Computed values

[r2SCAN] Si₂CGe (P3m1, #156): density of states N(E) averaged over approximately EF ± 0.4 eV = 0.122 states/eV per atom